amorphous Ga-Zn-O with Ga:Zn = 5:1, O atom (neighbours Ga at 1.83 Å (which has 4 O), Ga at 1.84 Å (5 O), Zn at 1.96 Å (4 O); 2.4 Å from the defect) at interstitial H (charge 0; as H on metal; nearest metals Zn at 1.9 Å, Ga at 2.2 Å, Ga at 2.8 Å, Ga at 2.9 Å and Ga at 3.0 Å) | r2SCAN meta-GGA (remark: a learned potential made the glass; this form is never the stable one in HSE06) | site-projected s spin magnetisation (PAW sphere): 0.002 electrons | on-site p spin magnetisation within the PAW radius: 0.064 electrons
In-Ga-Zn oxide (amorphous, 2:1:3 metal atomic ratio), Zn atom (neighbours O at 1.86, 1.91 and 1.99 Å; H at 1.71 Å; nearest metal Zn at 2.69 Å; 1.71 Å from the defect) at interstitial H (charge 0; as H on metal; nearest metals Zn at 1.7 Å, Zn at 1.8 Å, Zn at 2.1 Å, Zn at 3.5 Å and Ga at 3.5 Å) | HSE06 on r²SCAN geometries (remark: a learned potential made the glass; the structure isn't a minimum in HSE06; this form is never the stable one in HSE06) | site-projected s spin magnetisation (PAW sphere): -0.007 electrons | on-site p spin magnetisation within the PAW radius: 0.017 electrons | on-site d spin population (PAW sphere): 0.043 electrons
amorphous In-Ga-Zn oxide (In:Ga:Zn = 3:1:1), O atom (neighbours Ga at 1.83 Å (which has 3 O), Zn at 2.03 Å (5 O), In at 2.20 Å (6 O), In at 2.64 Å (6 O); 2.82 Å from the defect) at an O vacancy (charge +1; the missing O was bonded to 2 In, 1 Ga and 1 Zn; nearest metals Ga at 1.9 Å, In at 2.4 Å, In at 2.5 Å, Zn at 2.5 Å and In at 3.6 Å) | r2SCAN meta-GGA (remark: a learned potential made the glass; it may ionize in a larger cell; this form is never the stable one in HSE06) | site-projected s spin magnetisation (PAW sphere): 0.005 electrons | on-site p spin magnetisation within the PAW radius: 0.036 electrons
amorphous In-Ga-O with In:Ga = 1:5, O atom (neighbours Ga at 1.85 Å (which has 4 O), Ga at 1.90 Å (4 O), Ga at 1.96 Å (5 O); 2.46 Å from the defect) at an O vacancy holding two H (charge +1; as two H on metals; the missing O was bonded to 1 In and 3 Ga; nearest metals Ga at 2.1 Å, Ga at 2.3 Å, In at 2.3 Å, Ga at 2.9 Å and In at 3.6 Å) | HSE06 on r²SCAN geometries (remark: a learned potential made the glass; the structure isn't a minimum in HSE06; this form is never the stable one in HSE06) | site-projected s spin magnetisation (PAW sphere): 0.003 electrons | on-site p spin magnetisation within the PAW radius: 0.065 electrons
amorphous In-Zn oxide (In:Zn = 1:3), Zn atom (neighbours O at 1.96, 1.98, 1.99 and 2.05 Å; nearest metal Zn at 2.86 Å; 3.84 Å from the defect) at interstitial H (charge 0; as H on metal; nearest metals Zn at 1.9 Å, Zn at 2.2 Å, Zn at 2.7 Å, Zn at 2.7 Å and Zn at 2.9 Å) | LAK on r²SCAN geometries (remark: a learned potential made the glass; this form is never the stable one in HSE06) | site-projected s spin magnetisation (PAW sphere): 0.000 electrons | on-site p spin magnetisation within the PAW radius: 0.003 electrons | on-site d spin population (PAW sphere): 0.006 electrons
a-InGaZnO4 obtained at a quenching rate of 3 K ps⁻¹, O atom (neighbours Zn at 1.94 Å (which has 4 O), Zn at 1.96 Å (5 O), In at 2.30 Å (5 O); 2.32 Å from the defect) at interstitial H (charge 0; as H on metal; nearest metals Zn at 1.8 Å, Zn at 1.9 Å, Ga at 2.5 Å, Zn at 2.8 Å and Ga at 3.2 Å) | r2SCAN meta-GGA (remark: a learned potential made the glass; the structure isn't a minimum in HSE06; this form is never the stable one in HSE06) | site-projected s spin magnetisation (PAW sphere): 0.006 electrons | on-site p spin magnetisation within the PAW radius: 0.167 electrons
amorphous In-Ga-O with In:Ga = 2:1, Ga atom (neighbours O at 1.84, 1.85 and 1.87 Å; nearest metal Ga at 3.07 Å; 1.89 Å from the defect) with the most spin in its sphere at an O vacancy (charge +1; the missing O was bonded to 2 In and 2 Ga; nearest metals Ga at 1.8 Å, Ga at 1.9 Å, In at 2.6 Å, In at 2.9 Å and Ga at 3.4 Å) | HSE06 on r²SCAN geometries (remark: a learned potential made the glass; this form is never the stable one in HSE06) | site-projected s spin magnetisation (PAW sphere): 0.085 electrons | on-site p spin magnetisation within the PAW radius: 0.101 electrons | on-site d spin population (PAW sphere): 0.012 electrons
amorphous In-Zn oxide (In:Zn = 1:1), Zn atom (neighbours O at 1.93, 1.94, 2.05 and 2.05 Å; H at 1.87 Å; nearest metal Zn at 2.85 Å; 1.87 Å from the defect) at interstitial H (charge 0; as H on metal; nearest metals Zn at 1.7 Å, Zn at 1.9 Å, Zn at 2.5 Å, Zn at 3.1 Å and Zn at 3.1 Å) | HSE06 on r²SCAN geometries (remark: a learned potential made the glass; the structure isn't a minimum in HSE06; this form is never the stable one in HSE06) | site-projected s spin magnetisation (PAW sphere): -0.010 electrons | on-site p spin magnetisation within the PAW radius: 0.000 electrons | on-site d spin population (PAW sphere): 0.044 electrons
In-Ga-Zn oxide (amorphous, 2:3:1 metal atomic ratio), Ga atom (neighbours O at 1.88, 1.89 and 1.90 Å; nearest metal Ga at 3.02 Å; 2.08 Å from the defect) with the most spin in its sphere at an O vacancy holding two H (charge +1; as H2; the missing O was bonded to 1 In, 2 Ga and 1 Zn; nearest metals Ga at 2.1 Å, Ga at 2.3 Å, In at 2.4 Å, Zn at 2.8 Å and Ga at 3.4 Å) | HSE06 on r²SCAN geometries (remark: a learned potential made the glass; this form is never the stable one in HSE06) | site-projected s spin magnetisation (PAW sphere): 0.128 electrons | on-site p spin magnetisation within the PAW radius: 0.109 electrons | on-site d spin population (PAW sphere): 0.006 electrons
In-Ga-Zn oxide (amorphous, 1:3:2 metal atomic ratio), O atom (neighbours Ga at 1.83 Å (which has 4 O), Zn at 1.91 Å (4 O), In at 2.16 Å (5 O); 2.75 Å from the defect) at an O vacancy holding two H (charge +1; as two H on metals; the missing O was bonded to 1 In, 1 Ga and 2 Zn; nearest metals Ga at 1.7 Å, Zn at 1.9 Å, Zn at 2.3 Å, In at 2.8 Å and Zn at 3.5 Å) | LAK on r²SCAN geometries (remark: a learned potential made the glass; this form is never the stable one in HSE06) | site-projected s spin magnetisation (PAW sphere): 0.001 electrons | on-site p spin magnetisation within the PAW radius: 0.022 electrons
amorphous Ga-Zn oxide (Ga:Zn = 1:1), H atom (neighbours Ga at 1.57 Å (which has 3 O); nearest O at 2.78 and 2.79 Å) at an O vacancy holding one H (charge 0; as H on metal; the missing O was bonded to 1 Ga and 3 Zn; nearest metals Ga at 1.9 Å, Zn at 2.4 Å, Zn at 2.6 Å, Ga at 2.8 Å and Zn at 2.9 Å) | HSE06 on r²SCAN geometries (remark: a learned potential made the glass; this form is never the stable one in HSE06) | site-projected s spin magnetisation (PAW sphere): 0.002 electrons
amorphous Ga-Zn-O with Ga:Zn = 2:1, Ga atom (neighbours O at 1.80, 1.82 and 1.86 Å; nearest metal Zn at 2.97 Å; 1.78 Å from the defect) at an O vacancy (charge +1; the missing O was bonded to 2 Ga and 1 Zn; nearest metals Ga at 1.7 Å, Ga at 1.8 Å, Zn at 2.2 Å, Zn at 3.0 Å and Ga at 3.0 Å) | r2SCAN meta-GGA (remark: a learned potential made the glass; this form is never the stable one in HSE06) | site-projected s spin magnetisation (PAW sphere): 0.022 electrons | on-site p spin magnetisation within the PAW radius: 0.032 electrons | on-site d spin population (PAW sphere): 0.013 electrons